Computed values

According to a mean-field microkinetic model on RPBE//rev-vdW-DF2 (worse than guessing on published processes), thermally driven ALD of rhodium on Rh(111) with [Rh(η5-C5H5)(η2-C2H4)2] in the first half-cycle and (CH3)3CNH2 in the second (doses: 10 Pa for 2 s then 100 Pa for 10 s, with 5 s purges) (remark: this model missed its lab check; the model has no sink for the precursor's carbon, so any that stays limits growth; no growth of Rh; that may be false, as this functional puts deposition too far uphill) has a net Rh growth per cycle (100 °C) of 0.00 atoms/nm², a net Rh growth per cycle (200 °C) of 0.00 atoms/nm² and a net Rh growth per cycle (300 °C) of 0.00 atoms/nm².